First-principles data

The reaction MoO2Br2 → MoO2Br* + Br* on bare cubic TaN(100), distorted (1.54 nm² cell) was studied in r²SCAN+rVV10 (remark: a structure isn't fully relaxed; other bonds change too; the ideal slab's distortion is peculiar to this cell), where its Bader charge of the reacting Ta atom at the transition state equals 2.02 e, its Bader charge of the reacting Mo atom at the transition state equals 1.03 e and its Bader charge of the reacting Br atom at the transition state equals -0.60 e.